DFT results

Mn6Co5Ga (space group Cmmm, No. 65) was studied in DFT-r2SCAN, where its magnetization M equals 2.3 μB per atom. Within DFT-r2SCAN, Ac2H2TeS (space group P-3m1, No. 164) is found to have a mean atomic volume of 23 Å^3/atom.